1. Ta₄Nb₄NiPd₃ (No. 107), at 3 GPa: PBEsol cell volume per atom 16.0 Å^3/atom